First-principles data

With HSE06 ΔSCF on r2SCAN+rVV10 geometries, we obtain for an F atom (bonded to Si, and to Hf of the surface) of intact adsorbed SiF4 on hydroxylated monoclinic HfO2(001), with 7.6 bridging OH per nm² (coverage 0.95 per nm²) (remark: not checked against measurements) a F 1s XPS chemical shift referenced to the F atom bonded to Si in the free SiF₄ molecule of -3.92 eV.